Computed values

crystal; space group; theory; softest optical mode frequency at q = 0 (negative if unstable) [cm⁻¹]
LaTaO4; Pmn21; DFT (PBEsol); 14.59